Computed values

## Sr2GeTe3 in P-3m1
DFT-PBE results
formation energy: -1.23 eV per atom

## Sc2Y2AlN5 in R3m, at 5 GPa
DFT-PBEsol results
lattice constant a: 3.205 Å
lattice constant c: 38.98 Å
density: 5.240 g/cm³
mean distance to the nearest neighbour: 2.234 Å
shortest distance from Sc to its first shell of neighbours: 2.233 Å
longest distance from Sc to its first shell of neighbours: 2.250 Å

## CrNbCSi in R3m, at 3 gigapascals
DFT-PBEsol results
net magnetic moment: 0.06 μB per atom

## zinc-blende GaAs in F-43m
DFT-PBEsol results
lattice constant a: 5.661 Å
density: 5.295 g/cm³
mean distance to the nearest neighbour: 2.451 Å
shortest distance from Ga to another atom: 2.451 Å
experiment: a = 5.653 Å (sphalerite, 298 K), density 5.32 g/cm³ (zincblende, 300 K)